## TiTa (P3m1)
revPBE results
density of states at the Fermi level: 1.471 states/eV per atom

## Bi2SbS3 (P-3m1), P = 1 GPa
WC results
remark: doubtful
density of states at the Fermi level: 0.508 states/eV per atom

## ScNbC2 (R-3m), +1% equibiaxial strain in (0001), other strain components zero
GGA-PBE results
density of states at the Fermi level: 0.158 states/eV per atom
mean Fermi velocity ⟨vF⟩: 5.438 10⁵ m/s
strain energy Es: 4.044 meV/atom
direction-averaged in-plane stress σip (positive for tension): 5.369 GPa

## ordered NiGe0.5Si0.5 (Pmc2_1), under biaxial strain of +3% in the (001) plane
GGA-PBE results
density of states at the Fermi level: 0.326 states/eV per atom

## manganous sulfide (P6_3/mmc), P = 9 GPa
LDA results
density of states at the Fermi level: 0.460 states/eV per atom
maximum local spin moment: 2.447 μB
observed: MnS (α, Fm-3m) at ambient pressure: ordered moment = 5 μB (for Mn, 4.2 K)

## PdPtGeSi (Pm), P = 7.5 GPa
r²SCAN results
density of states at the Fermi level: 0.230 states/eV per atom

## Ti3Pd (Pm-3m)
GGA-PBE results
remark: doubtful
density of states at the Fermi level: 1.543 states/eV per atom
mean Fermi velocity ⟨vF⟩: 2.277 10⁵ m/s

## HfTa2 (Fd-3m)
GGA-PBE results
remark: doubtful
density of states at the Fermi level: 2.364 states/eV per atom

## CdAuP3 (C2/m)
PBE+D3(BJ) results
density of states at the Fermi level: 0.210 states/eV per atom

## inverse perovskite Sc3AlN, at the lattice parameters of Sc3InN
GGA-PBEsol results
density of states at the Fermi level: 0.490 states/eV per atom
G_VRH: 85.17 GPa
VRH-averaged elastic modulus E: 200.4 GPa
C11: 218.0 GPa
C12: 45.71 GPa
C44: 84.51 GPa
observed: unstrained Sc3AlN (cubic, Pm-3m): Young's modulus = 249 GPa

## Ti2TaNbSi2Ge2 (Pmm2)
GGA-PBEsol results
density of states at the Fermi level: 0.502 states/eV per atom

## CoFe (Cmm2), under biaxial strain of +4.5% in the (010) plane
r²SCAN results
density of states at the Fermi level: 0.671 states/eV per atom
spin polarization P close to the Fermi level: -57.71 %
maximum local spin moment: 2.832 μB
observed: unstrained CoFe (Pm-3m): ordered moment = 2.8 μB (for Fe, ordered alloy, approximate, neutron diffraction and magnetization)